Calculated properties

amorphous InGaZnO4 of low density (5.53 g/cm³), O atom (neighbours Ga at 1.89 Å (which has 4 O), Ga at 1.90 Å (4 O), Ga at 1.97 Å (4 O); 3.83 Å from the defect) at an O vacancy (charge +2; the missing O was bonded to 2 In and 1 Ga; nearest metals In at 2.5 Å, Ga at 3.0 Å, In at 3.0 Å, Zn at 3.1 Å and In at 3.3 Å) | LAK ΔSCF on r2SCAN geometries (remark: not checked against measurements; a learned potential made the glass; without the cell's charged background, about 0.2 eV higher per unit of positive charge) | EB(O 1s) − ⟨EB(O 1s, defect-free film)⟩ 0.66 eV
bixbyite In2O3, vacancy-Zn pair (V_O–Zn_In), charge +1, on the In site with 6 O at 2.13 to 2.23 Å, atom: O with 1 Zn at 2.08 Å and 3 In at 2.12 to 2.28 Å, 2.1 Å from the defect | PBEsol ΔSCF on r2SCAN geometries (remark: such values missed their lab check) | O 1s binding energy shift with respect to the pristine bulk 0.43 eV
bare (001) surface of monoclinic HfO2, O atom (bonded to H and C, and to Hf of the surface; donating an H bond to O) of intact adsorbed acetic acid, coverage 0.95 per nm² | HSE06 ΔSCF on r2SCAN+rVV10 geometries (remark: not checked against measurements; the surface is metastable, as it has a lower form; at best metastable, as a reacted form is lower; a bond of the surface opens) | O 1s core-electron binding energy shift (ΔCEBE) relative to the O with bonded neighbours H and C in AcOH vapour -1.42 eV
Si(001) with an overlayer of SiO2 (model 2), O atom (bonded to 2 Si at 1.62 to 1.64 Å with an angle of 130°; 2.6 Å from the defect's centre; 0.2 Å into the Si from the interface) at interstitial H (charge 0; spin moment 1 μB; 1.9 Å into the Si from the interface) in a stack | PBEsol ΔSCF on HSE06 geometries (remark: atoms' shifts narrowly missed their lab check; one small model of the interface; the mean of any spin-split line) | O 1s CLS vs. the same atom with the defect absent -0.11 eV
HfO2/SiO2 on strained Si0.75Ge0.25(001) lattice-matched in plane to Si, O atom (bonded to 2 Si at 1.64 to 1.68 Å with an angle of 143°; 5.7 Å from the defect's centre; 0.1 Å into the Si0.75Ge0.25 from the Si0.75Ge0.25/SiO2 interface at the channel's upper face) at interstitial H (charge -1; 1.4 Å into the amorphous SiO2 from the Si0.75Ge0.25/SiO2 interface at the channel's upper face) in a stack | r2SCAN ΔSCF on HSE06 geometries (remark: atoms' shifts narrowly missed their lab check; one small model of the interface; the alloy is an ordered stand-in; includes this model's interface dipole) | O 1s BE shift vs. the mean BE inside defect-free a-SiO2 on the channel's top surface -1.36 eV
Ru(0001) (clean surface), O atom (bonded to S, and to Ru of the surface; one of 2 alike) of intact adsorbed SO2, coverage 0.99 per nm² | PBEsol ΔSCF on r2SCAN+rVV10 geometries (remark: not checked against measurements) | O 1s BE shift (after adding the work function of the surface without adsorbates, reference: O attached to S in SO2 vapor) -4.34 eV
monoclinic HfO2(001) on amorphous SiO2, O atom (bonded to 4 Hf at 2.09 to 2.44 Å; 2.7 Å from the defect's centre; 2.5 Å into the monoclinic HfO2 from the interface) at an O vacancy (charge -2; 1.8 Å into the monoclinic HfO2 from the interface) in a stack | PBEsol ΔSCF on HSE06 geometries (remark: atoms' shifts narrowly missed their lab check; one small model of the interface) | O 1s BE shift vs. the mean BE inside defect-free m-HfO2 -0.45 eV | initial-state component of the O 1s CLS vs. the mean line in the interior of pristine m-HfO2 -0.18 eV | core-hole screening contribution to the O 1s binding energy shift, referenced to the average over interior sites of defect-free m-HfO2 -0.27 eV
BN in F-43m, O on N's site next to a vacancy of N, charge 0, atom: O with 3 B at 1.52 to 1.53 Å, part of the defect | r2SCAN ΔSCF (remark: such values missed their lab check) | O 1s core-level shift with respect to O_N in the +1 charge state -1.64 eV | O 1s BE shift due to initial-state effects, relative to the O-on-N defect at q = +1 -2.09 eV | final-state contribution to the O 1s core-level shift relative to O on the N site in charge state +1 0.45 eV
HfO4Zr in Pc, #7, La substituting for Zr (La_Zr), polar orthorhombic phase, Hf and Zr in alternate (001) planes, charge -1, atom: O with 1 Hf at 2.01 Å, 1 Zr at 2.05 Å and 1 La at 2.22 Å, 2.2 Å from the defect | PBEsol ΔSCF on r2SCAN geometries (remark: such values missed their lab check) | oxygen 1s core-electron binding energy minus its value at the same site in the defect-free lattice -0.38 eV | O 1s core-level shift with respect to the site-averaged pristine bulk value -0.61 eV
MgO in Fm-3m, F on O's site next to interstitial H, charge 0, atom: O with 6 Mg at 2.03 to 2.16 Å, 2.3 Å from the defect | PBEsol ΔSCF on r2SCAN geometries (remark: such values missed their lab check) | O 1s binding energy shift with respect to the pristine bulk -0.30 eV
amorphous In-Ga oxide (In:Ga = 1:2), O atom (neighbours Ga at 1.91 Å (which has 5 O), Ga at 1.93 Å (4 O), In at 2.21 Å (6 O), In at 2.35 Å (5 O); 2.06 Å from the defect) at an O vacancy (charge +2; the missing O was bonded to 1 In and 2 Ga; nearest metals In at 1.9 Å, Ga at 2.0 Å, Ga at 2.1 Å, In at 3.3 Å and In at 3.4 Å) | HSE06 ΔSCF on r2SCAN geometries (remark: not checked against measurements; a learned potential made the glass; includes a lasting rearrangement of the glass; without the cell's charged background, about 0.2 eV higher per unit of positive charge) | EB(O 1s) − ⟨EB(O 1s, defect-free film)⟩ 0.87 eV
Al2O3 film on the Ge(001) substrate, O atom (bonded to 3 Al at 1.76 to 1.89 Å; 4.9 Å into the amorphous Al2O3 from the interface) in a stack | PBEsol ΔSCF on HSE06 geometries (remark: atoms' shifts narrowly missed their lab check; one small model of the interface) | oxygen 1s binding energy minus its average over the interior of the amorphous Al2O3 layer 0.09 eV | O 1s binding energy shift without final-state screening, measured from the average line inside the amorphous Al2O3 0.05 eV | final-state term of ΔEB(O 1s) relative to the mean line inside the a-Al2O3 0.04 eV
In-Ga-Zn oxide (amorphous, 4:2:3 metal atomic ratio), O atom (neighbours Zn at 1.92 Å (which has 3 O), Ga at 2.10 Å (5 O), In at 2.10 Å (5 O), In at 2.58 Å (6 O); 3.3 Å from the defect) at an O vacancy (charge 0; the missing O was bonded to 1 In, 1 Ga and 1 Zn; nearest metals Ga at 1.5 Å, In at 1.7 Å, Zn at 2.3 Å, In at 3.2 Å and Zn at 3.4 Å) | HSE06 ΔSCF on r2SCAN geometries (remark: not checked against measurements; a learned potential made the glass) | EB(O 1s) − ⟨EB(O 1s, defect-free film)⟩ -0.11 eV
In-Ga-Zn oxide (amorphous, 2:2:1 metal atomic ratio), O atom (of a hydroxyl; neighbours Zn at 1.93 Å (which has 4 O), In at 2.13 Å (6 O), In at 2.29 Å (5 O); H at 1.044 Å; 1.04 Å from the defect) at interstitial H (charge -1; as a hydroxyl; nearest metals Zn at 2.3 Å, Ga at 2.4 Å, Ga at 2.4 Å, In at 2.8 Å and In at 2.9 Å) | r2SCAN ΔSCF (remark: a learned potential made the glass; it may ionize in a larger cell; metals trap two of the electrons, and in HSE06 such forms are almost never as stable as charge +1; without the cell's charged background, about 0.2 eV higher per unit of positive charge) | EB(O 1s) − ⟨EB(O 1s, defect-free film)⟩ 0.08 eV
amorphous-Al2O3/β-Ga2O3(-201) stack, O atom (bonded to 3 Al at 1.78 to 1.84 Å; 4.6 Å from the defect's centre; 3.6 Å into the amorphous Al2O3 from the interface) at an O vacancy (charge +2; 5.4 Å into the amorphous Al2O3 from the interface) in a stack | r2SCAN ΔSCF on HSE06 geometries (remark: atoms' shifts narrowly missed their lab check; one small model of the interface; the glass has partly ordered; includes a wider rearrangement of the stack; atoms move off their sites; includes this model's interface dipole) | core-level O 1s binding-energy shift (relative to the mean line inside the β-Ga2O3 without the defect) 1.30 eV
α-Al2O3 in R-3c, #167, vacancy-C pair (V_O–C_O), charge 0, atom: O with 4 Al at 1.78 to 2.15 Å, 2.6 Å from the defect | PBEsol ΔSCF on r2SCAN geometries (remark: such values missed their lab check) | O 1s binding energy shift with respect to the pristine bulk -0.94 eV